| crystal | case | theory | remark | alloy formation energy referenced to the corresponding VReS4 and VReSe4 sheets [meV/atom] |
|---|---|---|---|---|
| VReSe3S | sheet | MS2 | doubtful: it includes the strain energy of another functional's geometry | -0.117 |